{"compound": "tetragonal FMg₂N(110) surface", "space_group": "I4₁/amd", "system": "film thickness 4.4 Å", "method": "DFT (PBEsol)", "ionization potential [eV]": 4.30}
{"compound": "monoclinic O₅Sc₂Sr₂(110) surface", "space_group": "C2/m", "system": "film thickness 7.7 Å", "method": "mTASK", "ionization potential [eV]": 3.52}
{"compound": "trigonal As₂Be₂LiNa(112̄0) surface", "space_group": "P3̄m1", "system": "film thickness 5.7 Å", "method": "TASK", "ionization potential [eV]": 4.59}
{"compound": "tetragonal ordered Ge₀.₂₅Si₀.₇₅(110) surface", "space_group": "I4̄2d", "system": "film thickness: 15.5 Å, termination: H", "method": "HSE06 hybrid DFT", "ionization potential [eV]": 4.88}
{"compound": "triclinic Cl₂NbSe₂", "space_group": "P1̄", "system": "sheet, 1-layer slab", "method": "rev-vdW-DF2", "ionization potential [eV]": 5.42}
{"compound": "cotunnite-type manganese(II) fluoride(010) surface", "space_group": "Pnma", "system": "film thickness 10.5 Å", "method": "HSEsol", "remark": "not the ground state", "ionization potential [eV]": 7.39}
{"compound": "ordered Hg₀.₇₅Zn₀.₂₅S", "system": "(010) film, slab thickness of about 8 Å, surface indexed in the ordered cell", "method": "r2SCAN meta-GGA", "ionization potential [eV]": 5.90}
{"compound": "STeW", "system": "sheet", "method": "DFT (PBEsol)", "ionization potential [eV]": 5.00}